{"formula": "HN(CH3)2 adsorbate on W(110)", "xc": "RPBE//rev-vdW-DF2", "remark": "the same calculation in rev-vdW-DF2 missed its lab check", "surface binding energy of the adsorbate, Eb (negative if bound) [eV]": -0.56, "formation energy taking CH4(g), NH3(g) and H2(g) as reference states [eV]": 1.63}
{"formula": "gaseous BClBr⁻", "case": "singlet, anion of: bromochloroboron", "xc": "ωB97X-D3(BJ)", "ω_1 (harmonic, 3 modes in ascending order) [cm-1]": 194, "ω_2 (harmonic, 3 modes in ascending order) [cm-1]": 408, "ω_3 (harmonic, 3 modes in ascending order) [cm-1]": 568}
{"formula": "rock salt ZnO with Sr on 16.7% of the cation sites", "case": "stress-free, one quasi-random Zn40Sr8O48 cell", "xc": "HSE06 on r2SCAN+rVV10 geometries", "remark": "this method missed its lab check", "calculated bandgap (counting any defect levels) [eV]": 2.91}
{"formula": "slab model of the orthorhombic Pca21 HfO2 (101) surface (free-standing, 8 cation layers)", "case": "polar axis c, with 1 × (3 O replaced by 2 N) on each face per 36 Å² cell, faces named by its polarization as cut", "xc": "r2SCAN+rVV10", "remark": "not checked against measurements; the film left that phase as it relaxed, and what it became depends on the search", "average bond distance in metal layer 1 counting from the positively polarised surface [Å]": 2.049, "average bond distance in metal layer 2 counting from the positively polarised surface [Å]": 2.139, "average bond distance in metal layer 3 counting from the positively polarised surface [Å]": 2.129, "average bond distance in metal layer 4 counting from the positively polarised surface [Å]": 2.096, "average bond distance in metal layer 5 counting from the positively polarised surface [Å]": 2.096, "average bond distance in metal layer 6 counting from the positively polarised surface [Å]": 2.129}
{"formula": "SiO2/Si(001) stack compressed biaxially by 1.5%", "case": "Si atom (bonded to 1 H at 1.46 Å, 2 O at 1.62 to 1.76 Å and 1 Si at 2.31 Å; bonded to the added H; 0.2 Å into the Si from the interface) at interstitial H (charge +1; 0.5 Å into the amorphous SiO2 from the interface) in a stack", "xc": "HSE06 ΔSCF", "remark": "atoms' shifts narrowly missed their lab check; one small model of the interface; includes a wider rearrangement of the stack; the frozen core made Si's shifts 12% too large in test molecules", "silicon 2p core-electron binding energy relative to its average inside the Si with the defect absent [eV]": 2.91}
{"formula": "an isolated pair of neutral Xe and Pt atoms", "case": "lowest electronic state found, positive if the Pt end is positive", "xc": "scalar-relativistic r2SCAN", "μ(R = 1.5 Å) [D]": 0.99, "μ(R = 1.6 Å) [D]": 0.96, "μ(R = 1.8 Å) [D]": 0.55, "μ(R = 2 Å) [D]": -0.07, "μ(R = 2.2 Å) [D]": -0.66, "μ(R = 2.4 Å) [D]": -1.08}
{"formula": "cubic AlIr", "sg": "Pm-3m", "case": "freestanding (110) thin film (t = 1.06 nm), 5 monolayers", "xc": "DFT (r2SCAN)", "separation of atomic planes 1 and 2 from the top after relaxation [Å]": 2.135, "separation of atomic planes 2 and 3 from the top after relaxation [Å]": 2.107, "separation of atomic planes 3 and 4 from the top after relaxation [Å]": 2.107}
{"formula": "aqueous conversion of [La(OH)(H2O)7]²⁺ (dodecahedral, singlet) to [La(OH)(H2O)6]²⁺ (pentagonal bipyramidal, singlet)", "case": "mass-balanced with liquid-phase water", "xc": "r2SCAN-D4/SMD//B3LYP-D4 with no outer waters", "remark": "not checked against measurements", "ΔG⦵ at 25 °C [kJ mol⁻¹]": 6.1}
{"formula": "amorphous phase of In-Ga-Zn-O with 4:1:1 cation stoichiometry", "case": "O vacancy (charge +1; the missing O was bonded to 2 In and 1 Ga; nearest metals In at 1.5 Å, Ga at 2.6 Å, In at 2.7 Å, Zn at 3.2 Å and In at 4.7 Å)", "xc": "DFT (r2SCAN)", "remark": "not checked against measurements; a learned potential made the glass; this form is never the stable one in HSE06", "standard deviation σ of the entire In, Ga and H hyperfine pattern in ESR [mT]": 637.1, "rms width of the whole ESR spectrum from In, Ga and H hyperfine coupling with the dominant nucleus omitted [mT]": 9.2, "spin participation ratio (as a fraction of a cell of about 170 atoms)": 0.023}
{"formula": "cubic molybdenum (Mo)", "sg": "Im-3m", "case": "migration of a substitutional Ag impurity atom into a neighboring V_Mo, d = 2.73 Å, Δ(x, y, z) = (0.5, 0.5, 0.5) in fractional coordinates", "xc": "LAK + a wind-force scattering model", "remark": "the same calculation in r2SCAN missed its lab check; its sign is often wrong in transition metals", "K (= Z*w·ρ, j ∥ jump direction, negative along the electron flow) [uOhm cm]": -64}
{"formula": "isolated neutral Zr–Pt atom pair", "case": "zero of energy at infinitely separated atoms, lowest electronic state obtained", "xc": "scalar-relativistic MP2", "remark": "not checked against measurements", "two-body interaction energy at 0.35 Å separation [eV]": 10501.9, "two-body interaction energy at 0.8 Å separation [eV]": 660.9, "two-body interaction energy at 0.9 Å separation [eV]": 394.4, "two-body interaction energy at 1 Å separation [eV]": 237.6}
{"formula": "wurtzite AlN with Y on 33.3% of the cation sites", "case": "(0001) film at -2% biaxial strain, one quasi-random Al32Y16N48 cell, single domain", "xc": "DFT (LDA)", "remark": "not checked against measurements", "e33 [C m⁻²]": 1.80, "e31 [C m⁻²]": -0.94, "e15 [C m⁻²]": -0.66, "effective piezoelectric stress coefficient e31,f of a clamped film [C m⁻²]": -1.93}
{"formula": "Si(100)-2×1 with each dimer capped by one NH2 and one H and all NH2 aligned along one side of the row", "case": "etch step (*Si)2(*SiH)Si(NH2) + HF(g) + H2O(g) → (*Si)(*SiH)SiF(NH2) + *SiH + H2O(g) (HF breaking the Si-Si back bond, with H2O as the proton's relay), 1.18 nm² slab model", "xc": "rev-vdW-DF2//r2SCAN+rVV10", "remark": "not checked against measurements; a better way to the gas may need less", "E_des of the gaseous product [eV]": 0.31}
{"formula": "amorphous In-Ga-Zn oxide (In:Ga:Zn = 1:1:2)", "case": "O atom (bonded to 2 In and 1 Zn; 3.61 Å from the defect) at interstitial H (charge -1; as a hydroxyl; nearest metals Zn at 2.3 Å, Zn at 2.4 Å, In at 2.5 Å, Ga at 2.6 Å and Ga at 2.8 Å)", "xc": "LAK on r2SCAN geometries", "remark": "such values missed their lab check; a learned potential made the glass; it may ionize in a larger cell; metals trap two of the electrons, and in HSE06 such forms are almost never as stable as charge +1", "¹⁷O quadrupolar coupling constant C_Q [MHz]": 4.53}
{"formula": "gaseous InMe2(iPr)", "case": "name: isopropyldimethylindium", "xc": "CCSD(T)//ωB97X-D3(BJ)", "remark": "not checked against measurements", "ionization energy without geometry relaxation [eV]": 8.34, "AIE [eV]": 7.34, "adiabatic EA [eV]": 0.38, "negative-ion vertical detachment energy [eV]": 1.05}
{"formula": "tetragonal copper dialuminide (CuAl2)", "sg": "I4/mcm", "case": "slip along [001] on the (110) plane, glide plane in the 1.35 Å interlayer gap", "xc": "DFT (r2SCAN)", "remark": "not checked against measurements", "γus (normal relaxation only) [mJ/m²]": 649, "normalised shear displacement at the peak of the γ-line, out-of-plane relaxation only": 0.33, "ideal shear strength (atoms relaxed only normal to the slip plane) [GPa]": 6.19}
{"formula": "individual Ag atom on an uncovered InP(110) substrate", "case": "unreacted adsorbed state", "xc": "r2SCAN+rVV10", "remark": "this method missed its lab check", "single-atom adsorption strength relative to the gas-phase atom (higher = more strongly bound) [eV]": 1.96}
{"formula": "the Ru adatom on Al/Ru-terminated Os2Al3-type Ru2Al3(112)", "case": "ideal cut, lowest-energy termination", "xc": "DFT (r2SCAN)", "remark": "not checked against measurements; uses lower magnetic states in which it wasn't relaxed; this ideal face wouldn't be stable in equilibrium", "effective formation energy E_f,eff at T = 300 °C, referenced to the stoichiometric bulk [eV]": 1.05}
{"formula": "gaseous SiMeI3", "case": "name: triiodo(methyl)silane", "xc": "ωB97M-V//ωB97X-D3(BJ)", "remark": "not checked against measurements", "ionization energy without geometry relaxation [eV]": 9.37, "first adiabatic ionization energy (cation relaxes to a rearranged structure) [eV]": 9.02, "vertical EA [eV]": 0.11, "adiabatic EA [eV]": 1.30, "negative-ion vertical detachment energy [eV]": 2.44}
{"formula": "gas-phase reaction PtO2 → Pt + O2", "xc": "r2SCAN-D4//PBE0-D3(BJ)", "remark": "the same calculation in ωB97M-V missed its lab check on main-group barriers", "activation enthalpy at 298 K (one step) [kJ mol⁻¹]": 392.9}
{"formula": "phosphosilicate glass with one P to eight Si (modelled as Si32P4O74)", "case": "one Cl2 molecule, at one cell's bottleneck, in a ring of 9 Si, 1 P and 10 O atoms, centred 1.9 Å from the nearest atom of the undisturbed glass, closest contact Cl to O 2.76 Å", "xc": "r2SCAN on r2SCAN+rVV10 geometries", "remark": "not checked against measurements; the glass is a bond-switching model", "overall permeation barrier along the optimal minimum-energy path (MEP) through the glass, referenced to the isolated gas species [eV]": 1.94, "diffusion barrier (highest point on the lowest-barrier path through the glass, relative to the lowest-energy site) [eV]": 1.54}
{"formula": "reaction of [TaF5(OH)]⁻ with HF in water to give [TaF6]⁻ and H2O", "xc": "ωB97M-V/C-PCM//B3LYP-D4 with no outer waters", "remark": "not checked against measurements, and ωB97M-V/SMD's mean absolute error on binding constants is 8.1 log units", "log K at 25 °C": 6.8}
{"formula": "tetragonal molybdenum disilicide (MoSi2)", "sg": "I4/mmm", "case": "random distribution of Ge on the Si sublattice, c = 3.2/100 per lattice site, or 5% relative to Si sites only", "xc": "LDA on PBEsol geometries", "DOS at EF [states/(eV atom)]": 0.088}
{"formula": "gas-phase reaction InCl2(OCH2CF3) → InCl2 + OCH2CF3", "xc": "ωB97M(2)//PBE0-D3(BJ)", "remark": "not checked against measurements", "bond-breaking enthalpy at 298 K [kJ mol⁻¹]": 312.6}